## hexagonal ordered Si$_{0.5}$Ge$_{0.5}$ (space group #187)
GFN1-xTB (tight binding) results
second-order elastic constant C$_{44}$: 28.77 GPa
isotropic Poisson ratio (VRH): 0.288
hardness (Vickers, empirical estimate): 5.654 GPa
longitudinal wave speed c$_{L}$ in a polycrystal: 5.902 km s⁻¹
aggregate shear-wave velocity V$_{S}$: 3.222 km s⁻¹
Θ$_{D}$ (elastic): 375.2 K

## body-centered cubic Ta
r2SCAN results
second-order elastic constant C$_{44}$: 73.98 GPa
isotropic Poisson ratio (VRH): 0.356
longitudinal wave speed c$_{L}$ in a polycrystal: 4.155 km s⁻¹
aggregate shear-wave velocity V$_{S}$: 1.964 km s⁻¹
Θ$_{D}$ (elastic): 250.4 K
expt.: C44 = 82.5 GPa (single crystal, 293 K, adiabatic), Poisson's ratio = 0.35 (bcc, soft annealed), longitudinal speed of sound = 4.14 km/s, transverse speed of sound = 2.03 km/s, Debye temperature = 240 K (low-temperature value)